DFT results

Sc3BSe6 [P1]
functional: r2SCAN+rVV10
formation energy: -1.50 eV atom⁻¹

Ru₂Mn₃O₁₀ [P4₂/mnm]
functional: r2SCAN+U
formation energy: -1.63 eV atom⁻¹

CdNaAs [P6₃mc]
functional: r2SCAN+rVV10
formation energy: -0.48 eV atom⁻¹

Sn₂GaFe₃ [P6/mmm]
functional: r2SCAN meta-GGA
formation energy: 0.00 eV atom⁻¹

HfGe3 [Cmcm]
functional: r2SCAN meta-GGA
formation energy: -0.32 eV atom⁻¹

BeFeY [Pnma]
functional: r2SCAN meta-GGA
formation energy: 0.07 eV atom⁻¹

WZrN₂ [P2₁/m]
functional: r2SCAN meta-GGA
formation energy: -0.96 eV atom⁻¹

CaPb(AsO4)2 [I-4m2]
functional: r2SCAN meta-GGA
formation energy: -1.63 eV atom⁻¹

InZn₂Co [Cmcm]
functional: r2SCAN meta-GGA
formation energy: 0.09 eV atom⁻¹

Co₃CuO₄ [P4₂/mmc]
functional: r2SCAN+U
formation energy: -1.11 eV atom⁻¹

ZrCu₂GeO₆ [P1]
functional: r2SCAN meta-GGA
formation energy: -1.82 eV atom⁻¹

PbPdNd₂ [P4₂/mnm]
functional: r2SCAN meta-GGA
formation energy: -0.69 eV atom⁻¹